Calculated properties

compound	symmetry	system	method	remark	result
bare Ru(0001)	-	N atom (in C8H24N4Ta; bonded to 2 C and Ta; N-C 1.44 Å, N-Ta 2.07 Å) of reacted Ta(NMe2)5 (split into C8H24N4Ta (on Ru) and C2H6N (on Ru)), coverage 0.99 per nm²	PBEsol ΔSCF on r2SCAN+rVV10 geometries	its lab check passed, but had no case like this; other products may be lower; the hole is probably overscreened in this small cell; a charge-transfer final state, so the main line may lie higher	N 1s core-level binding energy relative to EF (calibrated against one experimental peak) 398.13 eV
ZnInGaO4	R3m	S on O's site, on the 3a site with 1 Ga + 3 Zn neighbours at a mean 1.98 Å, in the growth that favours it most, with chemical potentials relative to the elements of -0.54 eV for S and -1.85 eV for O	r2SCAN with HSE06 band edges	not checked against measurements	formation energy at the VBM for charge state +2 -0.47 eV; formation energy at the VBM for charge state +1 0.37 eV; formation energy at the VBM for charge state 0 1.32 eV; defect formation enthalpy with the Fermi energy at midgap 1.32 eV
α-quartz SiO2	P3221, No. 154	C–C defect pair (CO–CO), charge +1, spin 1/2, about C1 symmetry, nucleus: Si with 3 O at 1.59 to 1.60 Å and 1 C at 1.88 Å, 3.08 Å from the atom with the most spin	DD-PBE0 on HSE06 geometries	this charge is never the stable one	net unpaired spin inside the atomic Voronoi polyhedron 0.042 electrons
amorphous HfO2 with 6.7 OH per nm²	-	reaction CF3COOH → O2CCF3* + H*, 1.19 nm² cell	ωB97M-V//r2SCAN+rVV10	not checked against measurements; one patch of a glass that a learned potential made; other bonds change too	energy of the adsorbed products relative to the separated reactants -1.76 eV
H interstitial in amorphous In-Ga-Zn-O (In:Ga:Zn = 4:2:3)	-	independent structural model 4 with 168 atoms	r2SCAN + transition-state theory	a learned potential made the glass; not checked against measurements	ratio of proton to deuteron diffusivity at 100 °C 2.2; ratio of proton to deuteron diffusivity at 200 °C 1.7; ratio of proton to deuteron diffusivity at 300 °C 1.5; ratio of proton to deuteron diffusivity at 400 °C 1.4